When Ru2Y5 in C2/c is calculated with r2SCAN, the density is 5.88 g/cm³, the energy above competing phases is -6 meV/atom, the cohesive energy is 5.06 eV/atom and the states at Fermi level is 0.77 per eV per atom.
We ran HSE06 on BaSr4CaO6 in C2/m and found that its net moment is 0.0 μB/atom.
We ran r2SCAN on Mo3Na4O14W in P2_1 and found that its net moment is 0.0 μB/atom.
We ran isotropic Eliashberg theory in r²SCAN on GaSnSr2 in Amm2 and found that its superconducting temperature by isotropic Eliashberg theory in r2SCAN is 0.0 K.
When Br4ClCs in P2_1/m is calculated with r²SCAN+rVV10 with independent particles and HSE06's gap, the electronic permittivity by independent particles is 4.40, the Abbe number is 8.7, the spread of the onset of absorption between polarisations is 1.45 eV, the limiting solar efficiency of a film 500 nm thick is 1.8 % and the absorption coefficient at 589 nm is 0.00 per μm.
When Cs2Ni3S4 in Fmmm (temperature: 600, bands: hse06, carriers: electrons, doping: 21) is calculated with perturbation theory (r²SCAN), the electronic permittivity, as AMSET was given it is 6.1.
When Br2OPd2 in I4_1/amd is calculated with HSE06+D3, the net moment is 0.0 μB/atom.
We ran r2SCAN on BaNb4O6 in P4/mmm and found that its energy of formation is -2.7 eV/atom.